{"formula": "Co6(P3O10)(P2O7)2", "sg": "P21/m, monoclinic", "xc": "HSE06 hybrid DFT", "calculated bandgap [eV]": 0.00}